First-principles data

YPt3P (Pm), neutral Pt vacancy defect (Vac_Pt) (9-fold site), supercell size: 30 atoms, reference: pure elements
functional: rev-vdW-DF2
remark: doubtful: it includes the strain energy of another functional's geometry
formation energy: 1.55 eV

ScHfRhZn (P4mm)
functional: DFT-HSE06
computed band gap: 0.00 eV